DFT results

HSE06 on r2SCAN geometries predicts that an O atom (bonded to 1 In, 1 Ga and 2 Zn; to 1 In, 1 Ga and 1 Zn without the defect; 3.75 Å from the defect) at interstitial H (charge +1; as a hydroxyl; nearest metals Zn at 2.2 Å, Zn at 2.4 Å, In at 2.5 Å, Ga at 2.7 Å and Ga at 2.8 Å) in amorphous InGaZnO4 (a-InGaZnO4) (remark: such values missed their lab check; a learned potential made the glass) has a C_Q(¹⁷O) of -3.06 MHz.
LAK on r2SCAN geometries gives an O atom (bonded to 3 In and 1 Zn; 2.88 Å from the defect) at interstitial H (charge +1; as a hydroxyl; nearest metals Zn at 2.2 Å, Zn at 2.3 Å, In at 2.7 Å, In at 2.7 Å and In at 2.8 Å) in amorphous In-Ga-Zn oxide (In:Ga:Zn = 4:1:1) (remark: such values missed their lab check; a learned potential made the glass; includes a lasting rearrangement of the glass; the sign means little, as η is near 1) a C_Q(¹⁷O) of -2.00 MHz.
HSE06 on r2SCAN geometries gives an O atom (bonded to 3 In and 1 Zn; 2.28 Å from the defect) at interstitial H (charge +1; as a hydroxyl; nearest metals Zn at 2.5 Å, In at 2.6 Å, In at 2.6 Å, Zn at 2.6 Å and Zn at 2.9 Å) in amorphous In-Zn oxide (In:Zn = 1:1) (remark: such values missed their lab check; a learned potential made the glass; includes a lasting rearrangement of the glass) a C_Q(¹⁷O) of -1.94 MHz.
r2SCAN predicts that an O atom (bonded to 2 In and 1 Ga; 3.84 Å from the defect) at interstitial H (charge -1; as a hydroxyl; nearest metals Ga at 2.4 Å, Zn at 2.4 Å, Ga at 2.6 Å, In at 2.8 Å and Zn at 2.9 Å) in amorphous indium gallium zinc oxide with an atomic ratio of In:Ga:Zn = 2:2:1 (remark: such values missed their lab check; a learned potential made the glass; it may ionize in a larger cell; metals trap two of the electrons, and in HSE06 such forms are almost never as stable as charge +1) has a C_Q(¹⁷O) of 5.37 MHz and an EFG asymmetry parameter η of 0.27.
HSE06 on r2SCAN geometries predicts that an O atom (bonded to 2 In and 2 Zn; 3.42 Å from the defect) at an O vacancy (charge +2; the missing O was bonded to 1 In and 3 Zn; nearest metals In at 2.1 Å, Zn at 2.3 Å, Zn at 2.7 Å, Zn at 3.1 Å and Zn at 3.2 Å) in a-In-Zn-O (cation ratio In:Zn = 1:3) (remark: such values missed their lab check; a learned potential made the glass) has a C_Q(¹⁷O) of -1.73 MHz.
HSE06 on r2SCAN geometries gives an O atom (bonded to 3 Ga at 1.87 to 1.96 Å) in amorphous Ga2O3 (defect-free, quenched sample 3) (remark: such values missed their lab check; a learned potential made the glass) a C_Q(¹⁷O) of 4.57 MHz.
r2SCAN with semicore states predicts that an O atom (bonded to 2 In and 2 Ga at 1.91 to 2.28 Å) in amorphous indium gallium zinc oxide with an atomic ratio of In:Ga:Zn = 3:1:2 (pristine, quenched model 2) (remark: such values missed their lab check; a learned potential made the glass) has a C_Q(¹⁷O) of -2.60 MHz.
HSE06 on r2SCAN geometries gives an O atom (bonded to 2 Ga; 1.70 Å from the defect) at interstitial H (charge -1; as a hydroxyl; nearest metals Ga at 2.3 Å, Zn at 2.6 Å, Ga at 2.7 Å, Zn at 2.9 Å and Zn at 3.3 Å) in amorphous In-Ga-Zn oxide (In:Ga:Zn = 1:3:2) (remark: such values missed their lab check; a learned potential made the glass; metals trap two of the electrons, and in HSE06 such forms are almost never as stable as charge +1) a C_Q(¹⁷O) of 4.38 MHz.